- Cs3CoI5 (space group P63, No. 173): DFT (PBE) formation energy -1.09 eV/atom
- FeCrO3 (space group Pnma): r2SCAN+rVV10 formation energy -2.08 eV/atom
- SrGeN2 (space group C2/c): r2SCAN meta-GGA formation energy -0.55 eV/atom
- RbTiCl3 (space group P63/mmc, No. 194): r2SCAN+rVV10 formation energy -2.09 eV/atom [experiment: RbTiCl3 (phase not stated): formation enthalpy = -246.6 kcal/mol]